Calculated properties

At the DFT (r2SCAN) level, Au3 O6 Pb1 in R-3, no. 148 (temperature: 300) shows a highest principal lattice thermal conductivity (LTC) at 300 K from an r2SCAN phonon BTE calculation of 3.07 W m-1 K-1, an average LTC at 300 K excluding isotope scattering, from r2SCAN Boltzmann transport calculations of 2.31 W m-1 K-1, a 4-phonon to total scattering rate ratio for heat-carrying modes (phonon BTE, r2SCAN, 300 K) of 10.0 %, a MFP below which phonons contribute 50% of κ_lat at 300 K (r²SCAN, BTE) of 13.4 nm, a lattice thermal conductivity along the a axis at 300 K from the Boltzmann transport equation with r2SCAN of 1.93 W m-1 K-1 and a κL along b at 300 K (r2SCAN, phonon BTE) of 1.93 W m-1 K-1.
At the DFT (r2SCAN) level, Al2GeTe in I-42d shows a highest principal lattice thermal conductivity (LTC) at 300 K from an r2SCAN phonon BTE calculation of 22.80 W m-1 K-1, an average LTC at 300 K excluding isotope scattering, from r2SCAN Boltzmann transport calculations of 23.59 W m-1 K-1, a 4-phonon to total scattering rate ratio for heat-carrying modes (phonon BTE, r2SCAN, 300 K) of 8.9 %, a MFP below which phonons contribute 50% of κ_lat at 300 K (r²SCAN, BTE) of 362.3 nm, a lattice thermal conductivity along the a axis at 300 K from the Boltzmann transport equation with r2SCAN of 22.80 W m-1 K-1 and a κL along b at 300 K (r2SCAN, phonon BTE) of 22.80 W m-1 K-1.
At the DFT (r2SCAN) level, As4 Cd1 Ga4 S1 in Cm, no. 8 (temperature: 300) shows a highest principal lattice thermal conductivity (LTC) at 300 K from an r2SCAN phonon BTE calculation of 14.61 W m-1 K-1, an average LTC at 300 K excluding isotope scattering, from r2SCAN Boltzmann transport calculations of 11.87 W m-1 K-1, a 4-phonon to total scattering rate ratio for heat-carrying modes (phonon BTE, r2SCAN, 300 K) of 11.9 %, a MFP below which phonons contribute 50% of κ_lat at 300 K (r²SCAN, BTE) of 211.1 nm, a lattice thermal conductivity along the a axis at 300 K from the Boltzmann transport equation with r2SCAN of 10.39 W m-1 K-1 and a κL along b at 300 K (r2SCAN, phonon BTE) of 14.61 W m-1 K-1.
According to DFT (r2SCAN), zircon-type LuVO4 in I41/amd, no. 141 has a highest principal lattice thermal conductivity (LTC) at 300 K from an r2SCAN phonon BTE calculation of 7.70 W m-1 K-1.
According to DFT (r2SCAN), Cd1 S1 Se1 Zn1 in R3m, no. 160 has a highest principal lattice thermal conductivity (LTC) at 300 K from an r2SCAN phonon BTE calculation of 5.88 W m-1 K-1.
According to DFT (r2SCAN), Ge5 Li2 O13 Sr2 in P-1, no. 2 (temperature: 300) has a highest principal lattice thermal conductivity (LTC) at 300 K from an r2SCAN phonon BTE calculation of 1.59 W m-1 K-1, an average LTC at 300 K excluding isotope scattering, from r2SCAN Boltzmann transport calculations of 1.35 W m-1 K-1, a 4-phonon to total scattering rate ratio for heat-carrying modes (phonon BTE, r2SCAN, 300 K) of 24.0 %, a MFP below which phonons contribute 50% of κ_lat at 300 K (r²SCAN, BTE) of 11.1 nm, a lattice thermal conductivity along the a axis at 300 K from the Boltzmann transport equation with r2SCAN of 1.40 W m-1 K-1 and a κL along b at 300 K (r2SCAN, phonon BTE) of 1.07 W m-1 K-1.
At the r2SCAN+rVV10 level, C2 Na2 Pt1 in P-3m1, no. 164 shows a highest principal lattice thermal conductivity (LTC) at 300 K from an r2SCAN phonon BTE calculation of 22.79 W m-1 K-1.
According to DFT (r2SCAN), Ag2 Mg1 Se4 Si1 in I-42m, no. 121 has a highest principal lattice thermal conductivity (LTC) at 300 K from an r2SCAN phonon BTE calculation of 0.92 W m-1 K-1, an average LTC at 300 K excluding isotope scattering, from r2SCAN Boltzmann transport calculations of 0.84 W m-1 K-1, a 4-phonon to total scattering rate ratio for heat-carrying modes (phonon BTE, r2SCAN, 300 K) of 29.2 %, a MFP below which phonons contribute 50% of κ_lat at 300 K (r²SCAN, BTE) of 4.8 nm, a lattice thermal conductivity along the a axis at 300 K from the Boltzmann transport equation with r2SCAN of 0.92 W m-1 K-1 and a κL along b at 300 K (r2SCAN, phonon BTE) of 0.92 W m-1 K-1.
At the r2SCAN+rVV10 level, Be2 Te3 Zn1 in Cc, no. 9 shows a highest principal lattice thermal conductivity (LTC) at 300 K from an r2SCAN phonon BTE calculation of 19.53 W m-1 K-1.
According to DFT (r2SCAN), BeSiBiP in Cc has a highest principal lattice thermal conductivity (LTC) at 300 K from an r2SCAN phonon BTE calculation of 35.17 W m-1 K-1.
At the r2SCAN+rVV10 level, In2 S2 Te1 in I41md, no. 109 shows a highest principal lattice thermal conductivity (LTC) at 300 K from an r2SCAN phonon BTE calculation of 1.80 W m-1 K-1.
At the DFT (r2SCAN) level, La2Sn2O7 in Fd-3m shows a highest principal lattice thermal conductivity (LTC) at 300 K from an r2SCAN phonon BTE calculation of 7.33 W m-1 K-1.
At the DFT (r2SCAN) level, Al1 B1 Cu2 S4 in I-4, no. 82 shows a highest principal lattice thermal conductivity (LTC) at 300 K from an r2SCAN phonon BTE calculation of 8.01 W m-1 K-1, an average LTC at 300 K excluding isotope scattering, from r2SCAN Boltzmann transport calculations of 7.12 W m-1 K-1, a 4-phonon to total scattering rate ratio for heat-carrying modes (phonon BTE, r2SCAN, 300 K) of 10.5 %, a MFP below which phonons contribute 50% of κ_lat at 300 K (r²SCAN, BTE) of 176.0 nm, a lattice thermal conductivity along the a axis at 300 K from the Boltzmann transport equation with r2SCAN of 6.60 W m-1 K-1 and a κL along b at 300 K (r2SCAN, phonon BTE) of 6.60 W m-1 K-1.
According to r2SCAN+rVV10, Cu2InGaTe4 in I-4 has a highest principal lattice thermal conductivity (LTC) at 300 K from an r2SCAN phonon BTE calculation of 8.75 W m-1 K-1.
According to DFT (r2SCAN), trirutile ZnSb2O6 has a highest principal lattice thermal conductivity (LTC) at 300 K from an r2SCAN phonon BTE calculation of 19.82 W m-1 K-1 and a r2SCAN lattice thermal conductivity for 50 nm grains normalized to the bulk value at 300 K of 44.7 %.
According to DFT (r2SCAN), O1 S1 Zn2 in I-42d, no. 122 has a highest principal lattice thermal conductivity (LTC) at 300 K from an r2SCAN phonon BTE calculation of 22.06 W m-1 K-1.